DFT results

When an O atom (bonded to 1 In, 1 Ga and 1 Zn; 3.48 Å from the defect) at an O vacancy holding one H (charge -1; as H on metal; the missing O was bonded to 2 In and 1 Ga; nearest metals Zn at 1.7 Å, In at 2.0 Å, In at 2.5 Å, Zn at 3.0 Å and Ga at 3.5 Å) in amorphous InGaZnO4 quenched at 270 K/ps is calculated with r2SCAN meta-GGA (remark: such values missed their lab check; a learned potential made the glass; it may ionize in a larger cell; metals trap two of the electrons, and in HSE06 such forms are almost never as stable as charge +1; the sign means little, as η is near 1), the C_Q(¹⁷O) is 3.80 MHz and the EFG tensor asymmetry is 0.92.